First-principles data

compound  symmetry  case  functional  remark  result
NaFeAs (sodium iron arsenide)  #129  +2% uniaxial deformation along [001], cell otherwise fixed  DFT-PBE  doubtful  lowest optical phonon at the zone centre (negative if imaginary) 137.3 cm⁻¹
wurtzite gallium(III) antimonide  -  under biaxial strain of -2% in the (10-10) plane  PET-OMAD-S (machine-learned potential)  -  lowest optical phonon at the zone centre (negative if imaginary) 36.44 cm⁻¹
GaInAsSb  #25  lattice parameters set to InAlAsSb values  PET-OMat-S (machine-learned potential)  -  lowest optical phonon at the zone centre (negative if imaginary) 48.98 cm⁻¹
Sr2OCl2  Cmmm  -  DFT (LDA)  -  lowest optical phonon at the zone centre (negative if imaginary) 35.86 cm⁻¹
ordered Sc<sub>0.8</sub>In<sub>0.2</sub>N  #166  -  DFT-PBEsol  -  lowest optical phonon at the zone centre (negative if imaginary) 99.99 cm⁻¹; mean electronic relative permittivity 10.47; long-wavelength refractive index (mean over directions) 3.235
Cu<sub>3</sub>Co<sub>3</sub>Fe<sub>2</sub>  #115  -  EAM (force field)  -  lowest optical phonon at the zone centre (negative if imaginary) 133.8 cm⁻¹
ordered Mg<sub>0.5</sub>Zn<sub>0.5</sub>O  #160  under biaxial strain of -1.6% in the (0001) plane  DFT-PBE  -  lowest optical phonon at the zone centre (negative if imaginary) 112.7 cm⁻¹; mean electronic relative permittivity 3.785
α-nickel sulphide  -  shear strain of +3.6% between the [11-20] and [1-100] directions  CHGNet 0.3.0 (machine-learned potential)  -  lowest optical phonon at the zone centre (negative if imaginary) -125.0 cm⁻¹